First-principles data

r2SCAN+rVV10 gives the (10-12) surface of La3Te2S (P-3m1) an E_vac − E_F of 2.69 eV.